DFT results

Compound, Symmetry, Case, Method, Remark, Result
amorphous indium-zinc oxide (2:1 In:Zn), -, "O atom (of a hydroxyl; neighbours Zn at 2.04 Å (which has 4 O), In at 2.21 Å (6 O), In at 2.27 Å (5 O); H at 0.981 Å; 0.98 Å from the defect) at interstitial H (charge +1; as a hydroxyl; nearest metals Zn at 2.4 Å, Zn at 2.5 Å, In at 2.6 Å, In at 2.7 Å and In at 2.9 Å)", r2SCAN with half a core hole, such values missed their lab check; a learned potential made the glass, defect-induced shift of the same atom's O K-edge onset 2.53 eV; O K-edge absorption centroid shift relative to the same atom without the defect 1.43 eV
amorphous In-Ga-Zn oxide (In:Ga:Zn = 5:1:6), -, "Zn atom (bonded to 4 O; 2.88 Å from the defect) at interstitial H (charge -1; as H on metal; nearest metals In at 1.9 Å, In at 2.1 Å, Zn at 2.7 Å, Zn at 2.9 Å and In at 3.1 Å)", r²SCAN, "not checked against measurements; a learned potential made the glass; usually not the lowest form at this charge; without the cell's charged background, about 0.2 eV higher per unit of positive charge; with the core hole its sign may differ", "initial-state Zn 1s core-level shift (CLS) from the mean Zn binding energy in the defect-free film 0.07 eV; Zn 1s binding energy shift in the initial-state approximation, relative to the same atom without the defect -0.36 eV"
hexagonal GeO2, -, "complex formed by yttrium at the germanium position and nitrogen at the oxygen position (Y_Ge–N_O), charge 0, spin 1, about C1 symmetry, nucleus: Ge with 3 O at 1.74 Å and 1 N at 1.87 Å, 1.87 Å from the atom with the most spin", PBEsol on HSE06 geometries, the isotropic part lacks core polarization, isotropic component of the germanium-73 hyperfine tensor 22.9 MHz; ⁷³Ge anisotropic hf coupling A_aniso (A∥ = A_iso + 2A_aniso) 0.55 MHz
wurtzite AlN, P6_3mc, "complex formed by a nitrogen vacancy defect and beryllium at the aluminum position (Vac_N–Be_Al), spin state with total moment 0 μB for defect charge 0 and 1 μB for defect charge -1", r²SCAN, -, ΔQ (0/-1) 1.52 amu^½ Å; peak atomic displacement for the 0/-1 charge-state pair 0.15 angstrom
SiF2I2* scission to SiF2I* + I* on Si-terminated ZrSi2 (021) (axis convention c < a < b), -, -, optB88-vdW//rev-vdW-DF2, not checked against measurements, reaction energy at infinite separation of the adsorbed species -1.66 eV
amorphous In-Ga-Zn oxide (In:Ga:Zn = 1:3:2), -, "Zn atom (bonded to 4 O; 2.67 Å from the defect) at interstitial H (charge +1; as a hydroxyl; nearest metals Ga at 2.4 Å, In at 2.5 Å, In at 2.5 Å, Zn at 2.7 Å and Ga at 2.9 Å)", HSE06 on r2SCAN geometries, such values missed their lab check; a learned potential made the glass, C_Q (e²qQ/h) of ⁶⁷Zn 20.5 MHz
amorphous indium-gallium oxide (2:1 In:Ga), -, "H atom (neighbours In at 1.80 Å (which has 5 O), In at 2.03 Å (5 O); nearest O at 2.66 and 2.69 Å) at an O vacancy holding one H (charge -1; as H on metal; the missing O was bonded to 2 In and 2 Ga; nearest metals In at 1.9 Å, Ga at 2.1 Å, In at 2.2 Å, Ga at 2.3 Å and Ga at 3.4 Å)", r²SCAN, "such values missed their lab check, which had only other elements; a learned potential made the glass; it may ionize in a larger cell; metals trap two of the electrons, and in HSE06 such forms are almost never as stable as charge +1; includes a lasting rearrangement of the glass", C_Q(²H) 0.074 MHz; η_Q 0.07
cubic ZrC, Fm-3m, "cobalt at the carbon position (Co_C), element-rich limits at μ_i = μ_i(pure element) or where a vacancy formation energy reaches zero, other compounds neglected", PBEsol on r2SCAN geometries, not checked against measurements, dissolution energy of Co from bulk Co (Zr-rich) 3.51 eV; dissolution energy of Co from bulk Co (C-rich) 4.48 eV
amorphous form of InGaZnO4, -, "O atom (bonded to 1 In, 1 Ga and 1 Zn; 3.31 Å from the defect) at an O vacancy holding one H (charge -1; as H on metal; the missing O was bonded to 2 In and 2 Zn; nearest metals Zn at 1.8 Å, Zn at 2.0 Å, In at 2.1 Å, In at 2.6 Å and Zn at 3.8 Å)", r²SCAN, "such values missed their lab check; a learned potential made the glass; it may ionize in a larger cell; metals trap two of the electrons, and in HSE06 such forms are almost never as stable as charge +1", ¹⁷O C_Q 4.94 MHz; η_Q 0.67
ferroelectric NbLiO3, -, zirconium at the niobium position (Zr_Nb), r²SCAN, -, "closest zirconium–oxygen distance, charge state +1 1.98 angstrom; off-center displacement of Zr (charge state +1) 0.13 angstrom"
TiN(111) slab capped by a complete layer of NH in place of the next N plane, -, "surface Ti atom (bonded to 5 N, and to N of the adsorbate; 1.1 Å below the adsorbate-free surface's top heavy atom; one of 2 alike) beside adsorbed atomic N, θ = 1.08 nm⁻²", RPBE ΔSCF on r2SCAN+rVV10 geometries, "its lab check passed, but had no case like this; an idealized termination; its calibration, in a metal, may not carry over; a bond of the surface opens", Ti 2p3/2 core-level binding energy relative to E_F (calibrated against one experimental peak) 454.72 eV
hexagonal NbN, P-6m2, "silver diffusing by the vacancy mechanism, Nb-site substitutional–vacancy pair, vacancy also on the Nb site", optB86b-vdW on r2SCAN geometries, not checked against measurements, solute–vacancy binding enthalpy at 0 K (positive when the pair is bound) 0.42 eV
h-BN, P63/mmc, "N on B's site, net spin 0 μB at charge 0 and 1 μB at charge -1", HSE, "a lower electronic state was found; the same atoms are lower as another defect; other motions may carry the capture; one vibration describes it poorly; from an extrapolated curve; such barriers missed their lab check, and real ones can be far lower", "Marcus-theory energy barrier to hole capture, initial charge -1 1.01 eV"
HfO2/SiO2 on Si(110), -, Hf atom (bonded to 6 O at 1.86 to 2.57 Å; 2.5 Å from the defect's centre; 2.2 Å into the amorphous HfO2 from the SiO2/HfO2 interface nearest the channel's lower face) at interstitial H (charge +1; 1.2 Å into the amorphous HfO2 from the SiO2/HfO2 interface nearest the channel's lower face) in a stack, PBEsol ΔSCF on HSE06 geometries, "atoms' shifts narrowly missed their lab check; one small model of the interface; without the defect, a final state kept from drawing electrons into an empty level; a final state kept from drawing electrons into an empty level; the frozen core made Hf's shifts 21% too large in test molecules", "Hf 4f BE shift vs. the same atom without the defect 0.40 eV; Hf 4f binding-energy shift excluding final-state screening, vs. the same atom with no defect 0.42 eV; Hf 4f chemical shift due to final-state effects, relative to the same atom in the defect-free system -0.02 eV"
"HBr/SnO2(110) (rutile, 7.0 molecules nm⁻² adsorbed on the clean surface)", -, "removal of one surface atom as H2O(g), simulation cell with a 1.29 nm² cross-section parallel to the surface", HSE06//r2SCAN+rVV10, "not checked against measurements; a rebuilt layer, which a real surface needn't reach; an upper bound; sensitive to the slab's thickness", "lowest-energy removal cost among the sites examined, any ligands taken off the surface 0.38 eV"
beta-Ga2O3, C2/m, "complex formed by the hydrogen interstitial and a gallium vacancy defect (H_i–Vac_Ga), Ga site type: 4 × O at mean 1.84 Å, spin polarization 1 μB at q = -1 and 0 μB at q = -2, metastable minimum used for q = -2", HSE06 + one-dimensional multiphonon theory, "the host also self-traps holes; from an extrapolated curve; other routes probably dominate; such values missed their lab check badly, and real capture can be far faster", "direct NMP hole capture cross section, 300 K, charge state -2 9.2e-16 cm²; direct NMP hole capture cross section, 150 K, charge state -2 6.7e-16 cm²; direct NMP hole capture cross section, 450 K, charge state -2 1.7e-15 cm²; C_p (300 K, direct multiphonon capture, defect charge q = -2 before capture) 5.5e-09 cm³/s; thermal activation energy of σ_p near 300 K, hole capture by the defect in charge state -2 0.03 eV"
regular aluminum–oxygen bond near the interface of Al2O3 on silicon(001), -, "1.8 Å into the amorphous Al2O3 from interface 1, the upper (001) face of Si against Al2O3, total charge 0, reaction: Al-O + H2O → Al-OH + H-O", r²SCAN, one path at one site in one model; an end point may not be fully relaxed; the path dips below its start; not checked against measurements, formation energy of the initial state from the neutral site and gas-phase H2O -0.08 eV
one Cd atom on substrate-free monolayer 1H-MoSe2 with an isolated O_Se point defect in the top Se sublayer, -, "deposited from above, final relaxed position", r2SCAN+rVV10, -, Bader charge on the Cd atom 0.22 e; Hirshfeld spin moment of Cd 0.00 Bohr magnetons; total magnetization 0.0 Bohr magnetons; r_min(Cd–O) 2.53 angstrom
initially clean asymmetric-dimer Ge(100)-p(2×2) with Br added to a coverage of 3.1 × 10¹⁴ atoms/cm², -, "recoil ejection of Br from the surface, Br knocked outward at 0° to the surface normal, no atom higher, 1 Br-Ge bond to the substrate, 1.28 nm² supercell at 0 K", r²SCAN, Bader's method divides the host's own bonds unreliably, mean partial charge from Bader analysis on the germanium attached to it before momentum transfer 0.38 e
amorphous indium-gallium oxide (1:2 In:Ga), -, "In atom (with a share of the trapped electrons; neighbours O at 2.14, 2.15, 2.18 and 2.32 Å; nearest metal Ga at 2.68 Å; 4.67 Å from the defect) at an O vacancy holding one H (charge -1; as H on metal; the missing O was bonded to 3 Ga; nearest metals Ga at 2.0 Å, Ga at 2.0 Å, Ga at 2.6 Å, In at 3.2 Å and Ga at 3.3 Å)", HSE06 ΔSCF on r2SCAN geometries, "not checked against measurements; a learned potential made the glass; metals trap two of the electrons, and in HSE06 such forms are almost never as stable as charge +1; without the cell's charged background, about 0.2 eV higher per unit of positive charge", ΔBE(In 3d) relative to the In mean in the defect-free film -0.74 eV
dimerized Si0.5Ge0.5(100) (2×1) precovered with one H per dimer atom and loaded with an additional 4.9 HF per nm², -, "recoil ejection of SiF3 from the surface, kick along the outward normal to the group SiF3 as a whole, which has 1 Si-Ge bond to the surface and whose Si lies 1.44 Å below the highest atom, 1.22 nm² cell at 0 K, one trajectory after a recoil of 4.797 eV, the departing fragment being the kicked atoms with any ligands that hung on them, less any that have broken away", r2SCAN molecular dynamics, "may be off, as the trajectory didn't conserve energy well", maximum decelerating force on the outgoing fragment 1.87 eV/Å; fragment rise at F_max 2.66 angstrom
subsurface interstitial O under the Al/Ru-terminated RuAl(110) surface, -, "the most weakly bound atom of an adsorbed layer of 5.3 O atoms/nm² (4 per cell), with the others left on the surface, most stable site 2.15 to 4.3 Å deep", rev-vdW-DF2, -, greatest distance moved by a host atom under the combined influence of the cell's O atoms 0.54 angstrom; O-induced host strain energy (supercell total for all O atoms) 1.80 eV
bixbyite In2O3, Ia-3, "complex formed by magnesium at the indium position and gallium at the indium position (Mg_In–Ga_In), charge 0, spin 1/2, on the In site with 6 O at a mean 2.18 Å and the In site with 6 O at a mean 2.19 Å, about C1 symmetry, nucleus: O with 1 Ga at 2.15 Å, 1 Mg at 2.15 Å and 1 In at 2.33 Å, with the most spin", r2SCAN on HSE06 geometries, "a lower, rearranged state exists; in a test radical the isotropic part was over 25% off the all-electron value", a_iso(¹⁷O) -87.2 MHz; uniaxial hyperfine constant b of the oxygen-17 nucleus (A∥ = a + 2b) -102 MHz
"H-covered GaN(10-10) at a coverage of 12.2 H atoms/nm², starting from the clean surface", -, simulation cell with a 0.99 nm² cross-section parallel to the surface, r2SCAN+rVV10, -, average Bader charge on added H atoms coordinated to 1 Ga -0.41 e; average H–Ga distance for added H with 1 bonded Ga neighbours 1.559 angstrom